Computed values

Calculations on a barium-for-silicon substitution in zinc-blende Ge₀.₅Si₀.₅ (#216) with DD-RSH-CAM (remark: not converged with the cell's size; a charge may not be stable) yield a zero-phonon energy for hole capture at a centre of charge -1 of 0.65 eV.

With r2SCAN with HSE06 band edges + a polaron self-interaction correction, we obtain for a sodium-for-aluminum substitution in YAG (YAG) (at the 16a Wyckoff position with 6 O nearest neighbours, average distance 1.92 Å) (remark: a lower state may be missing; a charge may not be stable) a 0–0 transition energy for electron capture starting from charge state -1 of 4.42 eV, a relaxation energy for electron capture in charge state -1 of 1.24 eV, an average phonon energy ⟨ħω⟩ for electron trapping at a defect of charge -1 of 65 meV, a lower-bound estimate of the Huang–Rhys parameter S for electron trapping in charge state -1 of 19.2, a classical barrier height E_b for radiationless electron capture at defect charge -1 of 2.04 eV and a PL FWHM (300 K, electron capture, initial charge -1) of 0.72 eV.